DFT results

Task: estimate the PBE+D3(BJ) result for ordered In₀.₇₅Ga₀.₂₅Se₀.₇₅S₀.₂₅ [P3m1].
Answer: energy of formation -0.51 eV/atom